| crystal | system | theory | remark | minimum adsorbate–substrate bond length d(F–Ru) [Å] | maximum F–Ru bond distance to the substrate [Å] | Δz above the uppermost heavy atom of the adsorbate-free surface [Å] |
|---|---|---|---|---|---|---|
| adsorbate-free Ru(0001) | F atom (bonded to 3 Ru of the surface; one of 2 alike) of reacted F2 (split into 2 × F (on Ru)), coverage 0.99 per nm² | r2SCAN+rVV10 | other products may be lower | 2.23 | 2.25 | 1.6 |